First-principles data

With PBEsol, we obtain for trigonal MoSi2C3 in P3m1, No. 156 ((0001) in-plane biaxial strain of +1%) a unit-cell edge length a of 3.118 angstrom, a unit-cell edge length c of 16.09 angstrom, a mass density of 4.612 g cm⁻³, a mean nearest-neighbour (NN) spacing of 1.921 angstrom, a shortest Si–X distance (X in the first shell) of 1.881 angstrom and a first-shell Si bond distance (max.) of 1.953 angstrom.